{"formula": "ordered Cd0.5Hg0.5ClBr", "sg": "P2_1/m, #11", "xc": "PBE+D3(BJ)", "conduction-band effective mass [m_0]": 0.35}
{"formula": "CuO", "sg": "P42/mmc", "case": "+4.5% biaxial strain in the (100) plane", "xc": "SevenNet-0 (machine-learned potential)", "strain-induced change in total energy [meV/atom]": 31.45, "average in-plane stress (σxx + σyy)/2 (tensile > 0) [GPa]": 10.25}